DFT results

Crystal  Symmetry  Method  Remark  Enthalpy of mixing ΔH_mix from the Cmmm end members WAlS4 and WAlSe4 [meV atom⁻¹]
WAlSeS3  Amm2  HSE06  doubtful: the cell and its end members may not have kept one structure  0.909